Zr4Ti in #87 by HSEsol (remark: without LO-TO splitting) → maximum zone-center phonon frequency (no LO-TO splitting) 200 1/cm
ZrHf2S4Se2 in #8 by r2SCAN+D3(BJ) (remark: without LO-TO splitting) → maximum zone-center phonon frequency (no LO-TO splitting) 315 1/cm
MgRh2NiC in P4/mmm by MACE-MPA-0 (machine-learned potential) (remark: without LO-TO splitting) → maximum zone-center phonon frequency (no LO-TO splitting) 427 1/cm
Cu4Sn in I4/m, -1.6% biaxial strain in the (001) plane by PBEsol (remark: without LO-TO splitting) → maximum zone-center phonon frequency (no LO-TO splitting) 210 1/cm